DFT results

CTe2 [Pnma] was studied in rVV10, where its formation energy equals 1.1 eV per atom. TiMo2S8 [P-3m1] (at 1 GPa) was studied in GFN1-xTB (tight binding), where its volume equals 22 Å³ per atom. HfTa2Fe3 [P4/mmm] was studied in LDA, where its lowest optical phonon at the zone centre (negative if imaginary) equals 70.84 cm⁻¹. Within Stillinger-Weber (force field), rhombohedral Cd<sub>4</sub>Zn<sub>3</sub>S<sub>6</sub>Se [R3m] is found to have a lowest optical phonon at the zone centre (negative if imaginary) of 35.14 cm⁻¹. rhombohedral Sb<sub>2</sub>Te<sub>3</sub> [R-3c] (-2% axial strain in the [1-100] direction) was studied in TM, where its energy relative to the unstrained cell equals -7.117 meV/atom and its uniaxial stress, positive in tension equals 0.514 GPa. cubic Mo<sub>3</sub>Fe [Pm-3n] was studied in r2SCAN, where its density of states within about 0.2 eV of the Fermi level equals 0.720 states/eV per atom, its shear modulus (Hill average) equals 108.8 GPa, its Young's modulus (Hill average) equals 283.0 GPa, its elastic constant C11 equals 483.4 GPa, its elastic constant C12 equals 112.5 GPa and its elastic constant C44 equals 74.98 GPa. Within evGW0@PBEsol, Pb3CdS4 [P-43m] is found to have an onset of strong absorption (10 per μm) of 2.643 eV, a reflectance at 589 nm of 23.84 %, a refractive index at 589 nm of 2.908, an extinction coefficient at 589 nm of 0.013, a refractive index at 193 nm of 1.420 and an extinction coefficient at 193 nm of 2.039. Within SevenNet-l3i5 (machine-learned potential), Mn3Fe3Co2Ni2 [P4mm] (-2.25% biaxial strain in the (001) plane) is found to have a volume of 11 Å³ per atom. C16H12Te2 [P21] was studied in LDA (remark: doubtful: it includes the strain energy of another functional's geometry), where its formation energy equals 0.1 eV per atom. EuGe2-type BaSi<sub>2</sub> (-3% axial strain in the [1-100] direction) was studied in r2SCAN, where its density of states within about 0.2 eV of the Fermi level equals 0.273 states/eV per atom, its mean Fermi velocity equals 5.812 10⁵ m/s, its energy relative to the unstrained cell equals 6.768 meV/atom and its uniaxial stress, positive in tension equals -2.864 GPa. Ru2CoPt4Cu [P4/mmm] (-1% biaxial strain in the (001) plane) was studied in r2SCAN (remark: doubtful), where its volume equals 14 Å³ per atom. tetragonal Hf<sub>4</sub>Mn [I4/m] was studied in MACE-MPA-0 (machine-learned potential), where its shear modulus (Hill average) equals 40.49 GPa, its Young's modulus (Hill average) equals 109.5 GPa, its elastic constant C11 equals 187.6 GPa, its elastic constant C12 equals 85.36 GPa, its elastic constant C13 equals 91.83 GPa and its elastic constant C33 equals 194.5 GPa. orthorhombic Ag<sub>5</sub>Al<sub>4</sub> [Immm] (+2.4% equibiaxial strain in (010)) was studied in r2SCAN, where its lattice constant a equals 3.973 Å, its lattice constant b equals 8.455 Å, its lattice constant c equals 8.938 Å, its density equals 7.160 g/cm³, its mean distance to the nearest neighbour equals 2.805 Å and its shortest distance from Al to its first shell of neighbours equals 2.814 Å. Within LDA, hexagonal ordered GaTe<sub>0.25</sub>Se<sub>0.75</sub> [P6<sub>3</sub>mc] (uniaxially strained by +1.5% along [1-100], zero transverse strain) (remark: doubtful: the gap is so narrow that the bands may be inverted) is found to have a mean electron effective mass of 0.06 electron masses. monoclinic CrBr<sub>2</sub> [C2/m] was studied in rVV10, where its volume equals 27 Å³ per atom. CrNiF6 [R-3] was studied in PBEsol, where its largest spin moment on one atom equals 1.771 μB. trigonal HfSiC<sub>2</sub> [P3m1] was studied in r2SCAN (remark: doubtful), where its mean electron effective mass equals 0.82 electron masses. tetragonal BaCeMn<sub>2</sub>O<sub>6</sub> [P4/mmm] was studied in MACE-MPA-0 (machine-learned potential), where its shear modulus (Hill average) equals 75.70 GPa, its Young's modulus (Hill average) equals 194.8 GPa, its elastic constant C11 equals 240.9 GPa, its elastic constant C12 equals 126.5 GPa, its elastic constant C13 equals 100.5 GPa and its elastic constant C33 equals 234.9 GPa. Within r2SCAN+D3(BJ)-ATM, monoclinic C<sub>4</sub>H<sub>2</sub>N<sub>4</sub>S<sub>4</sub> [C2/c] (at p = 4.5 GPa) is found to have a mean electron effective mass of 2.33 electron masses. Within r2SCAN+rVV10, Ti4PtS10 [C2/m] (on the lattice of Sn4PtS10) is found to have a computed band gap of 0.6 eV. Within r2SCAN, trigonal Sr<sub>3</sub>MnBi<sub>2</sub>O<sub>9</sub> [P-3m1] is found to have a volume of 14 Å³ per atom. Within SevenNet-0 (machine-learned potential), tetragonal PdNiInSb [P4mm] is found to have a lowest optical phonon at the zone centre (negative if imaginary) of 23.59 cm⁻¹. triclinic C<sub>10</sub>H<sub>8</sub>Br<sub>2</sub>Cl<sub>2</sub>N<sub>2</sub>Pt [P-1] (at p = 2 GPa) was studied in r2SCAN+D3(BJ), where its computed smallest direct gap equals 2.108 eV. Ti4PbSb [P-6m2] was studied in r2SCAN, where its volume equals 19 Å³ per atom. hexagonal Zr<sub>3</sub>HfSb<sub>2</sub>As<sub>2</sub> [P-6m2] was studied in PBEsol, where its volume equals 22 Å³ per atom. MnFe2Si [Fm-3m] was studied in HSE06 (remark: doubtful: the run may have ended in a false, metastable or unconverged electronic or spin state), where its density of states within about 0.2 eV of the Fermi level equals 0.675 states/eV per atom, its spin polarisation near the Fermi level equals -54.93 % and its largest spin moment on one atom equals 2.938 μB. monoclinic Zr<sub>2</sub>YSe<sub>4</sub> [P2/m] was studied in r2SCAN, where its mean distance from the Y site to its 6 nearest neighbours equals 2.845 Å. Within PET-MAD-S 1.6 (machine-learned potential), monoclinic Y<sub>6</sub>Sb<sub>5</sub>S [C2/m] is found to have a lowest optical phonon at the zone centre (negative if imaginary) of 57.71 cm⁻¹. Within PBEsol, tetragonal ZnY<sub>2</sub>GeN<sub>4</sub> [I-42m] is found to have an elastic constant C33 of 155.5 GPa, an elastic constant C44 of 25.22 GPa, a Poisson's ratio (Hill average) of 0.395, a longitudinal speed of sound in a polycrystal of 5.606 km/s, a transverse speed of sound in a polycrystal of 2.336 km/s and an elastic Debye temperature of 322.4 K. rhombohedral Ti<sub>4</sub>Ru<sub>3</sub> [R-3] was studied in PET-OMat-S (machine-learned potential), where its volume equals 15 Å³ per atom. monoclinic C<sub>10</sub>H<sub>10</sub>Br<sub>6</sub>IN<sub>2</sub>P [C2/m] was studied in r2SCAN+D4 (remark: doubtful), where its hole mass (harmonic mean over directions) equals 1.411 m_e. cubic ZnCu<sub>7</sub> [Fm-3m] was studied in LDA, where its density of states within about 0.2 eV of the Fermi level equals 0.299 states/eV per atom.